Calculated properties

* ordered YCI0.5Br0.5 [Cm], 2D form, 1 monolayer: PBE+D3(BJ) (remark: doubtful) cleavage energy 0.26 J/m2